Simulation summary

With DFT-r2SCAN, we obtain for WIr2Co (Ama2) a ρ_calc of 19.03 g/cc, an average nearest-neighbor distance ⟨dNN⟩ of 2.623 angstrom, a lattice parameter along the a axis of 4.329 angstrom, a b-axis lattice constant of 9.394 angstrom, a cell length c of 5.383 angstrom and a minimum nearest-neighbour distance for W of 2.605 angstrom.